DFT results

| Crystal | Symmetry | Theory | Heat of formation [eV atom⁻¹] | experiment |
|---|---|---|---|---|
| tetragonal Al$_2$Co$_2$Ni | #139 | r2SCAN meta-GGA | -0.43 | - |
| cubic Ir$_4$LaY | #216 | r2SCAN meta-GGA | -0.80 | - |
| SiPS2 | P2/m | r2SCAN+rVV10 | -0.51 | - |
| tetragonal Au$_2$CdF$_8$ | #87 | r2SCAN meta-GGA | -1.50 | - |
| ZnPt(CN)6 | Fm-3m | r2SCAN+rVV10 | 0.32 | - |
| tetragonal Ba$_4$OSb$_2$ | #107 | r2SCAN meta-GGA | -1.79 | - |
| tetragonal F$_5$MnNa$_2$ | #83 | r2SCAN+U | -2.83 | - |
| orthorhombic Li$_6$Mn$_2$O$_5$ | #71 | r2SCAN meta-GGA | -1.94 | - |
| rhombohedral CoF$_6$Na | #166 | r2SCAN+U | -1.87 | - |
| monoclinic Cl$_6$Cu$_2$LiRh | #5 | r2SCAN+rVV10 | -1.06 | - |
| HfIr | P213 | r2SCAN meta-GGA | -0.87 | HfIr (phase not stated): formation enthalpy -196.1 kJ/mol, or -1.016 eV/atom (crystal structure not reported) |
| monoclinic GeLiNaO$_3$ | #7 | r2SCAN meta-GGA | -2.01 | - |